{"compound": "O vacancy near the Al2O3/In-terminated InAs(001) interface", "system": "1.1 Å into the amorphous Al2O3 from interface 2, the lower cation-terminated (001) face of InAs against Al2O3, at a site bonded to 2 Al + 1 In", "method": "HSE06", "remark": "one site in one model; one charge is only metastable; not converged with the cell's size; this method missed its lab check; includes rebonding", "ε_vert(+1→0) − E_VBM(InAs) [eV]": 1.03, "structural relaxation energy after vertical charging, q = +1 to q = 0 [eV]": 0.58, "ε_vert(0→+1) − E_VBM(InAs) [eV]": -0.12, "structural relaxation energy after vertical charging, q = 0 to q = +1 [eV]": 0.57, "mass-weighted distortion ΔQ (+1/0) [amu^½ Å]": 7.2}